First-principles data

rocksalt AgCl was studied in r2SCAN meta-GGA, where its formation energy from the elements equals -0.6 eV per atom. As measured, it has a formation enthalpy of -127.1 kJ/mol (chlorargyrite, 298.15 K).
Within PET-OMAD-S+D3(BJ) (machine-learned potential), Ga4PAs2Sb [Amm2] is found to have a formation energy from the elements of -0.2 eV per atom.